CoPt3Ni2Si3 in Imm2 by MACE-MPA-0 (machine-learned potential) → lowest zone-centre optic mode frequency (negative when imaginary) -30.42 cm^-1
FrRb2TaTe4 in P-42m, ordered P222 structure with 67% unlike-atom pairs by DFT (r2SCAN) → electron effective mass 0.83 m0
Fe9Co2Ni in P4/mmm by DFT (PBEsol) → compression modulus 210 GPa
TaMnNiRh in I-4m2, cell parameters taken from TaMnIrRh by hybrid DFT (HSE06) (remark: doubtful: it relaxed to a cell whose proportions differ from the given one's by over 8%) → magnetic moment 0.1 Bohr magnetons per atom
BeAl2SiN4 in I-42m by hybrid DFT (HSE06) → cell volume per atom 9 Å³ per atom
Mg5SeTe4 in I-4 by DFT (PBEsol) → electron effective mass 0.17 m0
A15 Nb3Al in Pm-3n, at 1.5 GPa by DFT (PBEsol) → cell volume per atom 17 Å³ per atom
CaSiP2O8 in C2/c by DFT (LDA) (remark: doubtful: it includes the strain energy of another functional's geometry) → E_f -3.0 eV atom⁻¹
TiNb4N5 in C2/m, at a pressure of 3 GPa by DFT (r2SCAN) → cell volume per atom 10 Å³ per atom
Bi2VAlO6 in P4/mmm by DFT (r2SCAN) → spectral reflectance at 589 nm 17.13 %, refractive index at 589 nm 2.371, extinction coefficient at 589 nm 0.286, refractive index at 193 nm 2.244, extinction coefficient at 193 nm 2.180
RuPd3Co2 in P3m1 by DFT (r2SCAN) → spectral reflectance at 589 nm 73.45 %, refractive index at 589 nm 2.236, extinction coefficient at 589 nm 4.818, refractive index at 193 nm 0.962, extinction coefficient at 193 nm 1.826
Ni4Cu5Sn3 in P3m1, (11-20)-plane biaxial strain: -0.5% by PET-OMat-S (machine-learned potential) → strain energy 0.491 meV atom⁻¹, average in-plane stress (tensile positive) -1.137 GPa
ZrTi2V6 in C2/m by SOGGA11 → calculated bandgap 0.0 eV
Ti3MnPd4 in P4/mmm by DFT (PBEsol) → E_f -0.5 eV atom⁻¹
FePtCu in Imm2, parallel magnetic moments by DFT (r2SCAN) → magnetic moment 1.2 Bohr magnetons per atom
BaLa2Ir in R-3m by DFT (PBEsol) → stiffness matrix element C13 9.59 GPa, stiffness matrix element C33 31.47 GPa, stiffness matrix element C44 5.75 GPa, Hill-averaged Poisson ratio 0.300, speed of sound (longitudinal, polycrystalline) 2.314 km/s, v_t (polycrystal) 1.238 km/s
ZrCoPtAl in F-43m by WC → density of electronic states g(E) within roughly 0.2 eV on either side of the Fermi level 0.751 states/eV per atom, mean Fermi speed 2.760 10⁵ m/s, DOS spin polarization near E_F -18.53 %, maximum spin magnetic moment on a single atom 1.280 μB
HfZr2Pd4As4 in Pm, uniaxially strained by +2.25% along [001] by DFT (PBEsol) → cell volume per atom 18 Å³ per atom
Sr2ScAuO6 in Fm-3m, at 9 GPa by hybrid DFT (HSE06) → cell volume per atom 12 Å³ per atom
PdNi8CuSn2 in P3m1 by DFT (LDA) → density of electronic states g(E) within roughly 0.4 eV on either side of the Fermi level 1.244 states/eV per atom
Al4NP2As in P3m1 by DFT (PBEsol) → E_f -0.5 eV atom⁻¹
In2GaS in Cmcm, (010)-plane biaxial strain: -2% by DFT (r2SCAN) (remark: doubtful) → strain energy 5.967 meV atom⁻¹
IrCo2PtSi4 in Pmmm, cell parameters taken from IrCo2NiSi4 by DFT (PBEsol) → density of electronic states g(E) within roughly 0.2 eV on either side of the Fermi level 0.608 states/eV per atom, DOS spin polarization near E_F -14.61 %, maximum spin magnetic moment on a single atom 0.297 μB
Al5B2P5As2 in Imm2 by DFT (PBEsol) → calculated minimum direct energy gap 0.393 eV